crystal & space group & system & functional & remark & result \\
\hline
the gas-phase reaction Rh(EtCp)(CO)2 → Rh(CO)2 + EtCp & - & - & a collision-limit estimate on r2SCAN-D4//PBE0-D3(BJ) & not checked against measurements & log10 of an upper bound on the high-pressure rate constant in s⁻¹ (200 °C) -18.9; log10 of an upper bound on the high-pressure rate constant in s⁻¹ (300 °C) -11.9; log10 of an upper bound on the high-pressure rate constant in s⁻¹ (400 °C) -7.1 \\
rock-salt YTe & Fm-3m & r2SCAN structure & r2SCAN + Boltzmann transport with a constant mean free path & this method missed its lab check; without dispersion, so weakly bound layers or chains may lie too far apart; the lattice has imaginary phonons at 295 K in one or more functionals & apparent carrier density from the size of the mean Hall coefficient at 295 K 2.13 ×10²² cm⁻³; Hall mobility at 295 K per nm of mean free path 2.41 cm²/(V s) \\
free pair of neutral xenon and platinum atoms & - & lowest state found, impact parameter b = 0, vs. Ecm & scalar-relativistic Hartree-Fock & not checked against measurements; lacks spin-orbit coupling, which matters here & distance of closest approach (at 3 eV) 2.100 Å; distance of closest approach (at 10 eV) 1.821 Å; distance of closest approach (at 30 eV) 1.567 Å; distance of closest approach (at 100 eV) 1.285 Å \\
Te-substituted 3C-SiC (F-43m) at a doping level of 3.0×10²¹ atoms/cm³ (6.25% of Si lattice positions) & - & neutral dopants in a periodic supercell, undoped r2SCAN lattice parameters, without SOC & TASK on r2SCAN geometries & the same calculation in HSE06 missed its lab check & calculated change in the band gap on doping (between the host-like band edges) -0.242 eV \\
4H-SiC & - & pair made of a Si-site vacancy and a H interstitial defect, 4H polytype, charge -1, spin 1, on the hexagonal site of Si, about C3v symmetry, nucleus: H with 1 C at 1.10 Å, part of the defect, 2.49 Å from the atom with the most spin & PBEsol on HSE06 geometries & - & isotropic ¹H hyperfine coupling a -0.41 MHz; axial ¹H hyperfine coupling b (A∥ = a + 2b) 0.66 MHz; net spin on the atom (in its Voronoi cell) 0.041 electrons \\
wurtzite AlN & No. 186 & C substituting for Al, ground-state configuration in each charge state & DFT (r2SCAN) & not checked against measurements & transition level above valence band (0/-1) 3.46 eV; pressure coefficient of the transition level's height above the valence band (0/-1) 7 meV/GPa; pressure coefficient of the transition level's depth below the conduction band (0/-1) 35 meV/GPa \\
cubic AlPt & No. 198 & Al self-interstitial, lowest-energy non-dumbbell interstitial found, in an open site & RPBE + dilute-defect thermodynamics with r2SCAN vibrations & not checked against measurements & log10 of the equilibrium concentration per lattice site at 400 °C (stoichiometric crystal) -31.5; log10 of the equilibrium concentration per lattice site at 400 °C (0.2 at.% excess Al) -25.8; log10 of the equilibrium concentration per lattice site at 400 °C (0.2 at.% excess Pt) -35.2 \\
vacuum-separated Hf0.5Zr0.5O2 (101) slab containing 8 cation planes and constructed from the non-centrosymmetric orthorhombic structure (space group Pca2_1) & - & c as the polar axis, Hf layers alternating with Zr layers, 37 Å² surface cell with 2 H⁺ bound to the negative side and 2 OH⁻ to the positive side & r2SCAN on r2SCAN+rVV10 geometries & not checked against measurements; it may have no barrier to the lower form; sensitive to the arrangement of H; only metastable & vacuum level at the polarization's positive face minus that at its negative face 0.58 eV \\
Cu(CF3C(O)CC(CF3)O) adsorbed on Al-terminated θ-CuAl2(001) & - & - & rev-vdW-DF2 & - & longest C-C bond length within the adsorbate 1.53 Å; longest C-F bond length within the adsorbate 1.37 Å \\
CH3C(N)NC(CH2)CH2O* on Cu(111) & - & - & rev-vdW-DF2 & this method missed its lab check & formation energy (against CH4(g), H2O(g), NH3(g) and H2(g)) 6.93 eV \\
first transition state in the aqueous cleavage of the Si-O bond of Si(OSiH3)2(OH)-OSiH3 (a cluster model of SiO2) by HF with acetic acid & - & 3 further explicit waters, etchant at 1 mol/L, its parts already together, associative path; at this point: Si-F forms and H transfer & B3LYP-D4/C-PCM & - & Si-O distance (bond to the leaving group) 1.682 Å; magnitude of the imaginary frequency 130 cm-1; Si-F distance (forming bond) 2.223 Å; angle between the forming bond and the bond to the leaving group 179 degrees \\
gaseous SeOCl & - & name: chlorooxoselenium & binary-encounter-Bethe (BEB) theory on Hartree-Fock orbitals with an ωB97M-V threshold & not checked against measurements & electron-impact ionization rate coefficient (Maxwellian electrons, kT = 2 eV) 1.5e-16 m³/s; electron-impact ionization rate coefficient (Maxwellian electrons, kT = 3 eV) 1.3e-15 m³/s; electron-impact ionization rate coefficient (Maxwellian electrons, kT = 5 eV) 9.2e-15 m³/s; electron-impact ionization rate coefficient (Maxwellian electrons, kT = 10 eV) 5e-14 m³/s \\